Computed values

DFT (r2SCAN) predicts that CrRuAs2 in #31 has a magnitude of CQ(Ru) of 22.0 MHz and a highest nuclear quadrupole resonance frequency of ruthenium of 5.82 MHz.